First-principles data

r²SCAN+rVV10 gives As3Bi4S (space group Pm, No. 6) a mean Bader effective charge QB of Bi of 0.72 e, a mean Bader effective charge QB of As of -0.66 e and a mean Bader effective charge QB of S of -0.89 e.
DFT (r2SCAN) gives AlCuNiZr (space group F-43m, No. 216) a mean Bader effective charge QB of Zr of 1.49 e, a mean Bader effective charge QB of Ni of -1.43 e, a mean Bader effective charge QB of Cu of -1.04 e and a mean Bader effective charge QB of Al of 0.98 e.
DFT (r2SCAN) predicts that Al2Hf2Ir2MgMn (space group P-4m2, No. 115) has a mean Bader effective charge QB of Mg of 1.55 e, a mean Bader effective charge QB of Hf of 1.42 e, a mean Bader effective charge QB of Mn of 0.15 e, a mean Bader effective charge QB of Ir of -3.54 e and a mean Bader effective charge QB of Al of 1.27 e.
DFT (r2SCAN) gives F4In2Tl (space group P1, No. 1) a mean Bader effective charge QB of Tl of 0.81 e, a mean Bader effective charge QB of In of 1.20 e and a mean Bader effective charge QB of F of -0.80 e.
DFT (r2SCAN) predicts that PdZnZr (space group P-62m, No. 189) has a mean Bader effective charge QB of Zr of 1.63 e, a mean Bader effective charge QB of Pd of -1.44 e and a mean Bader effective charge QB of Zn of -0.19 e.
DFT (r2SCAN) gives BaPd2Zn9 (space group I41/amd, No. 141) a mean Bader effective charge QB of Ba of 1.19 e, a mean Bader effective charge QB of Pd of -0.82 e and a mean Bader effective charge QB of Zn of 0.05 e.
r²SCAN+rVV10 gives ClFr5I4 (space group Immm, No. 71) a mean Bader effective charge QB of Fr of 0.83 e, a mean Bader effective charge QB of I of -0.82 e and a mean Bader effective charge QB of Cl of -0.87 e.
DFT (r2SCAN) predicts that Ga2MgPdSr (space group Imm2, No. 44) has a mean Bader effective charge QB of Sr of 1.37 e, a mean Bader effective charge QB of Mg of 1.47 e, a mean Bader effective charge QB of Pd of -1.47 e and a mean Bader effective charge QB of Ga of -0.69 e.
DFT (r2SCAN) gives Au2Sc2Zn15 (space group R-3m, No. 166) a mean Bader effective charge QB of Sc of 1.56 e, a mean Bader effective charge QB of Au of -0.88 e and a mean Bader effective charge QB of Zn of -0.09 e.
DFT (r2SCAN) predicts that RuRh5B4 (space group C2/m) has a mean Bader effective charge QB of Ru of 0.16 e, a mean Bader effective charge QB of Rh of -0.14 e and a mean Bader effective charge QB of B of 0.14 e.
r²SCAN+rVV10 predicts that AsIrTe4 (space group P2/m, No. 10) has a mean Bader effective charge QB of Ir of -0.38 e, a mean Bader effective charge QB of As of 0.07 e and a mean Bader effective charge QB of Te of 0.08 e.
DFT (r2SCAN) gives Mg9Sc2Y (space group R-3m, No. 166) a mean Bader effective charge QB of Y of 1.32 e, a mean Bader effective charge QB of Sc of 1.08 e and a mean Bader effective charge QB of Mg of 0.52 e.